Simulation summary

AM05 run on NbW2Mo2 (space group Fmm2) finished: near-Fermi-level density of states (DOS, window half-width ≈ 0.2 eV) = 0.471 states/eV per atom
MACE-MPA-0 (machine-learned potential) run on D019 WCo3 (0001) surface, 8.2 Å thin film finished: surface formation energy = 2.62 J/m2
DFT (PBE) run on LaPd2Al2 (space group P4/nmm), (100) surface, 6.6 Å film finished: near-Fermi-level density of states (DOS, window half-width ≈ 0.2 eV) = 0.696 states/eV per atom
DFT (PBE) run on rhombohedral YLuO3 (space group R3c) finished: static ε_r = 16.2
PET-OMat-S (machine-learned potential) run on orthorhombic Ti3WAl8 (space group Amm2), Mn dopant on a Ti site (site 2 of 3), on 1 of 9 sublattice sites finished: energy of substitution = 1.10 eV
DFT (PBE) run on bcc Fe (110) surface (space group Im-3m), 7.9 Å thin film (remark: doubtful: it includes the strain energy of another functional's geometry) finished: surface formation energy = 2.54 J/m2 [lab value: Fe (δ, Im-3m): mean surface energy = 2.22 J/m² (high temperature, near melting point)]
DFT-LDA run on trigonal HfSSe (space group P3m1), nanosheet, layer number N = 1 (remark: doubtful) finished: electron affinity χ = 5.24 eV
DFT (PBEsol) run on rhombohedral Sr3VMnO8 (space group R3m) finished: largest local magnetic moment (spin contribution) = 1.581 μ_B
r2SCAN meta-GGA run on rhombohedral Ba2PCl (11-20) surface (space group R-3m), 6.9 Å thin film finished: electron affinity χ = 2.05 eV
DFT (PBEsol) run on Zr2PtCu, thin (110)-oriented layer, approx. thickness 9 Å, Au instead of the outermost Cu finished: calculated electronic band gap = 0.00 eV
PET-OMAD-S (machine-learned potential) run on AuCu2Sn (space group Cmcm) finished: Voigt–Reuss–Hill shear modulus = 24.15 GPa, isotropic Young's modulus in the Voigt–Reuss–Hill (VRH) scheme = 67.39 GPa
DFT (PBE) run on Heusler Co2MnGa (110) surface (space group Fm-3m), 6.1 Å thin film (remark: doubtful) finished: near-Fermi-level density of states (DOS, window half-width ≈ 0.2 eV) = 0.971 states/eV per atom